Computed values

We ran r2SCAN on orthorhombic Nb1 W3(114) in Immm and found that its work function is 4.3 eV.